Calculated properties

| Crystal | Method | Remark | Result |
|---|---|---|---|
| I4/mmm Mn2Au(001) grown on Cmc21 Ca3Ti2O7(100) | r2SCAN+rVV10 | this method failed a lab check: work of separation | work of separation 1.20 J/m² |
| Pm-3m ZrRu(100) grown on R-3m LiCoO2(10-14) | r2SCAN+rVV10 | this method failed a lab check: work of separation | work of separation 3.79 J/m² |
| Os(0001) on Ta-ended Ta2N(10−11) (ε-Fe2N structure) | r2SCAN+rVV10 | - | work of separation 5.44 J/m²; work of adhesion (at most twice the metal's surface energy) 5.44 J/m²; spacing 1.88 Å |
| Fm-3m Pd(110) grown on P-4m2 Ga2AsP(100) [zincblende (110)] | r2SCAN+rVV10 | this method failed a lab check: work of separation | work of separation 3.04 J/m² |
| P21212 Pd7Se4(010) grown on P4/mmm TiAl(110) | r2SCAN+rVV10 | - | work of separation 3.14 J/m²; shortest distance across 2.48 Å; contact potential 0.93 eV |
| P-4m2 InGaSb2(001) [zincblende (100)] on R-3m AgScO2(01-12) | r2SCAN+rVV10 | - | work of separation 0.81 J/m²; shortest distance across 1.93 Å; interface dipole 0.97 eV |
| I4/mcm Ta5Ge3(101) grown on Cm ScAl3N4(010) [wurtzite (11-20)] | r2SCAN+rVV10 | this method failed a lab check: work of separation | work of separation 2.60 J/m² |
| P4/nmm ZrSiSe(001) on P21/m MoTe2(001) | r2SCAN+rVV10 | - | work of separation 0.29 J/m²; shortest distance across 3.53 Å; contact potential 0.20 eV |